First-principles data

Calculations on scandium tin antimonide (Sc10Sn3Sb3) [P-62m, hexagonal] with r²SCAN+rVV10 yield a formation energy of -0.9 eV/atom.
Calculations on the (301) facet of iron boride (Fe3B2) [P4/mbm, tetragonal] with r²SCAN yield a surface energy of 2.8 J/m2.
Calculations on copper zinc aluminum selenide (CuZn2AlSe4) [I-42m, tetragonal] with HSE yield a calculated band gap of 2.2 eV.
Calculations on AlTi2V2N3 [P63/mmc] with r²SCAN yield a largest atomic moment of 0.92 μB, a magnetisation of 0.00 T, a size of the spin polarisation at Fermi level of 0.00 % and a lead of parallel spins over the best other order of -53 meV per magnetic atom.
With r²SCAN, we obtain for the (001) facet of rubidium silver niobium sulfide (Rb2AgNbS4) [Fddd, orthorhombic] an ionization energy of 4.9 eV.
Calculations on rock-salt zirconium nitride with GGA-PBEsol yield a bulk modulus of 271 GPa. As measured, ZrN (Fm-3m) has a bulk modulus of 249 GPa (cubic rocksalt).
Calculations on the (331) surface of NiIrSi [F-43m] (no spin) with r²SCAN yield a surface energy of 2.3 J/m2.
With PET-MAD, we obtain for the (110) facet of alpha-molybdenum disilicide an adsorption energy of whole H2 by a learned potential, which relaxed the structures of -0.68 eV.
With r²SCAN+rVV10, we obtain for the (01-18) facet of strontium tin selenide (SrSn3Se4) [R-3m, rhombohedral] a surface energy of 0.2 J/m2.
Calculations on intermetallic Ti3In [P21/m, monoclinic] with r²SCAN yield a volume of 18 Å³/atom.
With rev-vdW-DF2, we obtain for dithionitronium hexafluoroarsenate [C2/m, monoclinic] a formation energy of -1.5 eV/atom. Experimentally, (NS2)(AsF6) (phase not stated) has a formation enthalpy of -1.4653 eV/atom (298 K, fluorine reaction calorimetry).
Calculations on Cu2MgSnSe4 [I-4] with r²SCAN yield a formation energy of -0.6 eV/atom.
With r²SCAN+rVV10 (on a learned potential's structures, which DFT didn't relax again where its forces were small, with any size correction from that potential's own relaxations), we obtain for Sc2SbS [R-3m, rhombohedral] (ion: S, by: vacancy, directions: 1) a migration barrier for S by vacancies along the easiest path of 2.95 eV.
Calculations on interstitial Na in PdSe2 [C2/c] with a hydrogen-like model (on r²SCAN's band mass) (remark: a hydrogen-like estimate) yield a defect's donor level, below the conduction-band bottom of 0.01 eV and a defect's deepest level, from the nearer band edge of 0.01 eV.
Calculations on L12 AlCu3 with r²SCAN yield a bulk modulus of 152 GPa.
Calculations on barium zirconate [I4/mcm, tetragonal] with r²SCAN+rVV10 yield an elongation of the equilibrium shape of 1, a flatness of the equilibrium shape of 1, a share of the equilibrium shape on its main form of face of 25 %, a mean surface energy of the equilibrium shape of 1.47 J/m², a formation energy of a 5 nm particle of -3.495 eV per atom and a sphericity of the equilibrium shape of 0.95.